crystal; symmetry; system; method; remark; result
α-Al₂O₃; -; complex of a Ca dopant on an Al site and a C dopant on an O site, in its lowest form at each charge; DFT (r2SCAN); "its two charges lie on unlike sites or axes; not checked against measurements"; "(+/-) defect level above the top of the valence band 2.96 eV; pressure coefficient of the energy separation from the VBM up to the (+1/-1) level -3 meV/GPa; pressure coefficient of E_C − ε(+1/-1) 52 meV/GPa"
MgZn₇Se₈; F-43m; Bi dopant on a Zn site, an ordered alloy, on the 4b site with 4 Se neighbours at a mean 2.47 Å; DD-RSH-CAM; "spin-orbit coupling matters here, and is left out; a charge may not be stable; a lower state may be missing"; "(2+/+) defect level above the top of the valence band 0.29 eV; (2+/+) defect level below the bottom of the conduction band 2.91 eV"
zinc-blende GaAs; F-43m; complex of a vacant Ga site and a Zn dopant on a Ga site, net spin 0 μB at charge -2 and 1 μB at charge -3; HISS; "the same atoms are lower as another defect; the spin is unsure; the pair isn't bound at some charges; this method missed its lab check"; "(2-/3-) defect level above the top of the valence band 0.76 eV; (2-/3-) defect level below the bottom of the conduction band 0.96 eV"
zircon-type ZrSiO₄; -; Ag dopant on a Si site; r2SCAN with HSE06 band edges; "less sure for a partly filled d or f shell; the host's gap may be too narrow"; "(2-/3-) defect level above the top of the valence band 4.13 eV; (2-/3-) defect level below the bottom of the conduction band 2.32 eV"
2H-MoSe₂; -; Rh dopant on a Mo site; r2SCAN+rVV10 with HSE06 band edges; less sure for a partly filled d or f shell; "(+/0) defect level above the top of the valence band 0.51 eV; (+/0) defect level below the bottom of the conduction band 0.88 eV; (0/-) defect level above the top of the valence band 1.00 eV; (0/-) defect level below the bottom of the conduction band 0.39 eV"
tetragonal SrTiO3; I4/mcm; Au on Ti's site, net spin 0 μB at charge -1 and 1 μB at charge -2; DFT (r2SCAN); "one charge is never the lowest (negative U); depends on the cell's size; may include a distortion of the host itself; this method missed its lab check"; "(-/2-) defect level above the top of the valence band 1.93 eV; (-/2-) defect level below the bottom of the conduction band 0.37 eV"
HfZrO₄; Pc; Fe dopant on a Hf site, net spin 5 μB at charge -1 and 4 μB at charge -2; DD-r2SCAN; -; "(-/2-) defect level above the top of the valence band 3.87 eV; (-/2-) defect level below the bottom of the conduction band 2.46 eV"
tetragonal BaTiO3; P4mm; Pd on Ba's site; r2SCAN with HSE06 band edges; "the perfect host is probably unstable at 0 K; less sure for a partly filled d or f shell; a charge may not be stable; the host's gap is unsure"; "(0/-) defect level above the top of the valence band 2.69 eV; (0/-) defect level below the bottom of the conduction band 0.62 eV; (-/2-) defect level above the top of the valence band 2.83 eV; (-/2-) defect level below the bottom of the conduction band 0.48 eV"